Computed values

MgSnSbAs (space group I212121, No. 24) by DFT-r2SCAN -> magnetic moment per atom 0.0 μ_B/atom